When ScAl2BN4 in P3m1 (on the lattice of GaAl2BN4) is calculated with revTPSS, the me* is 0.76 mₑ.
When MoReS4 in Pmma is calculated with PBE+D3(BJ), the maximum first-shell bond length around sulfur is 2.440 Å.
We ran PBE on cubic strontium titanate in Pm-3m (+3% uniaxial strain along [001]) and found that its energy difference ΔE with respect to the unstrained lattice is 7.989 meV atom⁻¹ and its uniaxial stress (tension positive) is 6.921 GPa.
When WIrO6 in P4/mmm (+1.2% uniaxial strain along [001]) is calculated with r2SCAN, the average volume per atom is 13.7 Å3/atom.
When RuCoNiSi6 in P3m1 is calculated with r2SCAN, the DOS within ~0.2 eV of EF is 0.329 states/eV per atom.
When sodium lanthanum titanate in P4/mmm is calculated with PBE, the ΔEf is -3.03 eV atom⁻¹.
When ThIr2 in Fd-3m is calculated with LDA, the DOS within ~0.2 eV of EF is 0.961 states/eV per atom.
We ran PBE on Ta2NbP3 in P-6 (remark: doubtful: it includes the strain energy of another functional's geometry) and found that its ΔEf is -0.40 eV atom⁻¹.